{"formula": "ZnV4GaC2", "sg": "P-6m2", "case": "on the lattice of MgV4GaC2", "xc": "DFT (PBEsol)", "ρ(300 K) [μΩ-cm]": 41.8}
{"formula": "GaYLaGe", "sg": "Amm2", "xc": "r2SCAN meta-GGA", "electron-phonon mass enhancement parameter λ": 0.478, "electron mean free path (EMFP) at room temperature [nm]": 3.026}
{"formula": "BiZnTi", "sg": "I4/mmm", "case": "[110], [001] shear strain component = +3.6%", "xc": "DFT (PBEsol)", "electronic DOS in a window of about ±0.2 eV centered on the Fermi energy [states/eV per atom]": 0.651, "E_strain [meV atom⁻¹]": 3.457, "shear stress [GPa]": 1.552}
{"formula": "Pd3Mg2As", "sg": "R-3m", "xc": "MS-PBEl", "formation energy per atom [eV/atom]": -0.65}